With r2SCAN+rVV10//rev-vdW-DF2, we obtain for PF on Rh(211) (remark: the same calculation in rev-vdW-DF2 missed its lab check; the slab's lower magnetic state isn't used) a formation energy referenced to gas-phase HF, PH<sub>3</sub> and H<sub>2</sub> of -3.74 eV.